Task: estimate the transition-state theory on rev-vdW-DF2//r2SCAN+rVV10 result for the reaction [C4H12NSi]* + Zr(NMe2)4 → NMe2* + [C4H12NSi]Zr(NMe2)3* (Zr(NMe2)4 = tetrakis(dimethylamido)zirconium) at a full inhibitor layer of bis(dimethylamino)dimethylsilane (bound by SiMe2(NMe2)2 → SiC4H12N* + C2H6N*; 1.1 per nm²) on clean TiN(100) (at a gas pressure of 10 Pa, in a 1.78 nm² simulation cell) (remark: not checked against measurements; a higher saddle may lie on the way; from a constrained structure, not a true saddle; with estimated vibrations).
Answer: Arrhenius activation energy of the reaction from the adsorbed state (250 °C) 2.87 eV, log10 of the rate constant of the reaction from the adsorbed state in s⁻¹ (250 °C) -20.2 and log10 of the forward rate per site in s⁻¹, ignoring the reverse reaction (250 °C) -29.5

Q: What does LAK on r2SCAN geometries give for an O atom (bonded to 1 In and 3 Zn; 3.15 Å from the defect) at interstitial H (charge -1; as a hydroxyl; nearest metals Zn at 2.4 Å, Zn at 2.5 Å, Zn at 2.5 Å, Zn at 2.5 Å and Zn at 2.6 Å) in amorphous InZnO_x (In/Zn = 1/5) (remark: such values missed their lab check; a learned potential made the glass; it may ionize in a larger cell; metals trap two of the electrons, and in HSE06 such forms are almost never as stable as charge +1)?
A: The quadrupole coupling C_Q of ¹⁷O is -1.74 MHz.

Q: What does r2SCAN give for interstitial H in amorphous In-Zn oxide (In:Zn = 1:1) (mean over O sites bonded to 1 In + 3 Zn) (remark: a learned potential made the glass; not checked against measurements)?
A: The energy relative to the average O site (charge +1) is -0.04 eV.

Q: What does ωB97M-V//PBE0-D3(BJ) give for the gas-phase reaction SeH(OMe) → SeH + OMe (remark: not checked against measurements)?
A: The bond dissociation enthalpy at 298 K is 204.8 kJ/mol, the Gibbs energy of reaction at 298 K and 1 bar is 163 kJ/mol, the Gibbs energy of reaction at 500 K and 1 bar is 135 kJ/mol and the Gibbs energy of reaction at 700 K and 1 bar is 107 kJ/mol.